Calculated properties

With a mean-field microkinetic model on RPBE//rev-vdW-DF2 (worse than guessing on published processes), we obtain for TiSi₂ grown by thermal ALD on Si-terminated C49 TiSi₂(021) (lattice axes ordered a < c < b) with the pulse sequence TiI₄ → Si₂Cl₆ → H₂ (doses: 10 Pa for 2 s then 100 Pa for 10 s then 100 Pa for 10 s, with 5 s purges) (remark: this model missed its lab check; etching; that may be false, as this functional puts deposition too far uphill; etching may be this functional's error) a net Si growth per cycle (400 °C) of -0.30 atoms/nm² and a net Ti growth per cycle (400 °C) of -0.15 atoms/nm².